bare TiN(100) slab, MoCl5 adsorbed on a full inhibitor layer of hexafluoroacetylacetone (enol) (bound by Hhfac → C5HO2F6* + ½ H2; 2.8 per nm²), less one molecule per cell,, A = 1.78 nm², P = 10 Pa / transition-state theory on optB88-vdW//r2SCAN+rVV10 (remark: not checked against measurements; its electronic state is in doubt; with estimated vibrations) / log10 of the equilibrium fractional coverage by the intact molecule, ignoring reactions (400 °C): 0.0
AlN(0001), with NH2 on three in four of the top Al atoms and NH3 on the rest, butanethiol adsorbed, 1.00 nm² cell, gas at 10 Pa / transition-state theory on r2SCAN+rVV10 (remark: not checked against measurements; the polar slab has an unscreened field) / log10 of the equilibrium fractional coverage by the intact molecule, ignoring reactions (250 °C): -8.4
Mo(110) (clean surface), MoO2Cl2 adsorbed on a full inhibitor layer of butanoic acid (bound by nPrCOOH → C4H7O* + O* + ½ H2; 3.9 per nm²), A = 1.54 nm², P = 10 Pa / transition-state theory on optB88-vdW//r2SCAN+rVV10 (remark: not checked against measurements; it binds more strongly between the inhibitors; the inhibitors move aside, over an unknown barrier; with estimated vibrations) / log10 of the equilibrium fractional coverage by the intact molecule, ignoring reactions (400 °C): -6.2
amorphous SiO2 with 4.1×10¹⁴ OH/cm², bis(ethylbenzene)molybdenum adsorbed on a full inhibitor layer of trimethoxy(propyl)silane (bound by Si(nPr)(OMe)3 + H* → SiC5H13O2* + CH4O; 2.8 per nm²), less one molecule per cell,, A = 1.45 nm², P = 10 Pa / transition-state theory on optB88-vdW//r2SCAN+rVV10 (remark: not checked against measurements; one patch of a glass that a learned potential made; the slab has a lower form; with estimated vibrations) / log10 of the equilibrium fractional coverage by the intact molecule, ignoring reactions (250 °C): -3.7